First-principles data

DFT-r2SCAN run on TiCo2Al2 (I4mm), (100) surface, 11.2 Å film finished: vacuum work function = 3.82 eV
DFT (LDA) run on Pb3TeO4I2(010) surface (Amm2), film thickness 11.4 Å (remark: doubtful: it includes the strain energy of another functional's geometry) finished: γ_surf = 0.61 J/m^2
DFT-HSE06 run on Al5P2As3(100) surface (C2), film thickness 8.8 Å finished: electron affinity χ = 4.52 eV
DFT-HSE06 run on CsNaPo (P4/nmm), (100) surface, 10.7 Å film finished: γ_surf = 0.24 J/m^2
DFT-HSE06 run on ScPd5In2 (I4/mmm), neutral Sc vacancy, 32-atom cell finished: electronic density of states near the Fermi level (within about 0.4 eV) = 0.326 states/eV per atom
WC run on La3SeO3 (R-3), neutral Se vacancy, relative to the pure elements, supercell of 28 atoms (remark: doubtful: it includes the strain energy of another functional's geometry) finished: defect formation energy = 4.87 eV
DFT-r2SCAN run on YPd3AuB (P-31m), neutral B vacancy, relative to the pure elements, supercell of 36 atoms finished: defect formation energy = 0.20 eV
DFT-HSE06 run on BaIrPtGa2(100) surface (P4/nmm), film thickness 4.4 Å (remark: doubtful) finished: vacuum work function = 3.12 eV
BEEF-vdW run on Mg7Au (Fm-3m), Pb atom occupying a Mg lattice site (next to 12 Mg), on 1 of 56 sublattice sites (remark: doubtful) finished: electronic density of states near the Fermi level (within about 0.4 eV) = 0.466 states/eV per atom
DFT-HSE06 run on Cs5Nb2S4Cl9 (Immm), I atom occupying a Cl lattice site (site 2 of 3), on 1 of 18 sublattice sites finished: unit-cell parameter a = 7.459 Å, unit-cell edge length b = 10.61 Å, unit-cell parameter c = 16.62 Å, average distance from the impurity site to its closest neighbour = 3.028 Å, relative change in volume per atom = 1.856 %
DFT-r2SCAN run on V6SnGe (Pm-3), neutral Sn vacancy, 32-atom cell finished: mean radial shift ⟨Δr⟩ of the defect's first neighbours (negative if inward) = -0.097 Å, largest atomic shift in the host crystal = 0.097 Å
HSEsol run on Hf6AgSb2, (10-10) slab, ~13 Å thick, indexed on the ordered crystal's axes finished: calculated band gap = 0.00 eV
DFT-PBEsol run on K2CdSnS4 (C2) finished: bulk modulus K = 23 GPa
DFT-HSE06 run on MgY8S4 (C2/m), neutral antisite Mg on the Y sublattice (site 1 of 2), 26-atom supercell finished: electronic density of states near the Fermi level (within about 0.4 eV) = 0.545 states/eV per atom
vdW-DF-C09 run on Ag3AuGeSb3 (P4/mmm) finished: electronic density of states near the Fermi level (within about 0.4 eV) = 0.489 states/eV per atom
DFT-PBEsol run on FeSi-type RuSi, Cr atom occupying a Ru lattice site, on 1 of 16 sublattice sites finished: cell spin magnetic moment = 2 Bohr magnetons, maximum site-projected spin moment = 1.532 Bohr magnetons